Computed values

Within GAM, zirconium-site yttrium (site 1 of 4) in trigonal Zr5Te6 [P-3m1] (substituted fraction x = 1/15) (remark: doubtful: it includes the strain energy of another functional's geometry) is found to have a ΔE_sub of -0.19 eV.

Bismuth-site hafnium (site 2 of 2) in triclinic BiTaO4 [P-1] (substituted fraction x = 1/4) was studied in PBEsol (remark: doubtful: the cell isn't fully relaxed), where its ΔE_sub equals -4.05 eV.

Within vdW-DF-cx, ruthenium-site copper in cubic Nb6RuIn [Pm-3] (substituted fraction x = 1/4) (remark: doubtful: it includes the strain energy of another functional's geometry) is found to have a ΔE_sub of 1.47 eV.

Palladium-site lead in cubic PdSe2 (substituted fraction x = 1/8) was studied in vdW-DF (remark: doubtful: it includes the strain energy of another functional's geometry), where its ΔE_sub equals 0.02 eV.